Calculated properties

| compound | space group | theory | remark | energy of mixing from Ag2As2S3Te3 and Ag2As2S3Se3 in the Cm structure [meV/atom] |
|---|---|---|---|---|
| Ag2As2S3TeSe2 | Cm | PET-OMat-S (machine-learned potential) | doubtful: the cell and its end members may not have kept one structure | -1.094 |